According to HSE06, the aluminum–tantalum complex (Al<sub>Hf</sub>–Ta<sub>Hf</sub>) in m-hafnium(IV) oxide (charge -1, spin 1/2, about C1 symmetry, nucleus: Ta with 7 O at 2.02 to 2.23 Å, part of the defect and with the most spin) (remark: transition-metal guests' couplings missed their lab check; much of the isotropic part may be the PAW potential's error; the PAW potential made test molecules' isotropic parts too large; the orbital term is left out, and may be large; the isotropic part lacks core polarization; in a test radical the isotropic part was over 25% off the all-electron value) has a principal ¹⁸¹Ta HFCC (lowest in magnitude) of -289 MHz, a ¹⁸¹Ta principal hyperfine constant of second-largest magnitude of -496 MHz and a tantalum-181 principal hyperfine parameter of greatest magnitude of -546 MHz.
According to HSE06, a tantalum substitutional on gallium in wurtzite gallium mononitride (charge +1, spin 1/2, about Cs symmetry, nucleus: Ta with 4 N at 1.98 to 2.05 Å, part of the defect and with the most spin) (remark: transition-metal guests' couplings missed their lab check; much of the isotropic part may be the PAW potential's error; the PAW potential made test molecules' isotropic parts too large; the orbital term is left out, and may be large; the isotropic part lacks core polarization; in a test radical the isotropic part was over 25% off the all-electron value) has a principal ¹⁸¹Ta HFCC (lowest in magnitude) of -195 MHz, a ¹⁸¹Ta principal hyperfine constant of second-largest magnitude of -321 MHz and a tantalum-181 principal hyperfine parameter of greatest magnitude of -421 MHz.
According to HSE06, the scandium–tantalum complex (Sc<sub>Hf</sub>–Ta<sub>Hf</sub>) in HfZrO<sub>4</sub> (hafnium zirconate) (Pc) (polar orthorhombic phase, Hf and Zr in alternate (001) planes, charge -1, spin 1/2, about C1 symmetry, nucleus: Ta with 7 O at 2.04 to 2.28 Å, part of the defect and with the most spin) (remark: transition-metal guests' couplings missed their lab check; much of the isotropic part may be the PAW potential's error; the PAW potential made test molecules' isotropic parts too large; the orbital term is left out, and may be large; the isotropic part lacks core polarization; in a test radical the isotropic part was over 25% off the all-electron value) has a principal ¹⁸¹Ta HFCC (lowest in magnitude) of -359 MHz, a ¹⁸¹Ta principal hyperfine constant of second-largest magnitude of -421 MHz and a tantalum-181 principal hyperfine parameter of greatest magnitude of -617 MHz.